Simulation summary

crystal & system & method & remark & base-10 logarithm of the reaction rate in s⁻¹ per unoccupied site, starting from the gaseous reactant at 1 Torr and 25 °C & base-10 logarithm of the reaction rate in s⁻¹ per unoccupied site, starting from the gaseous reactant at 1 Torr and 250 °C & base-10 logarithm of the reaction rate in s⁻¹ per unoccupied site, starting from the gaseous reactant at 1 Torr and 600 °C \\
\hline
Ge(110) with a monolayer of H (one on each outermost Ge atom) & etch step (*Ge)(*GeH)2Ge(NH2) + H2O(g) → (*Ge)(*GeH)Ge(NH2)(OH) + *GeH2 (H2O breaking the Ge-Ge chain bond), simulation cell of 1.36 nm² & transition-state theory on RPBE//r2SCAN+rVV10 & r2SCAN+rVV10 missed its lab check on barriers & -39.4 & -21.8 & -12.4 \\